Computed values

- molybdenum thallium fluoride MoTlF<sub>6</sub> in Fm-3m: DFT-LDA (remark: doubtful: it includes the strain energy of another functional's geometry) E<sub>form</sub> -2.47 eV per atom
- intermetallic Mg<sub>3</sub>TiRh<sub>4</sub> in P4/mmm, uniaxial [001] strain of +1.2%: GGA-PBEsol density of states within about 0.2 eV of the Fermi energy 0.385 states/eV per atom, σ<sub>uniaxial</sub> (tensile > 0) 1.638 GPa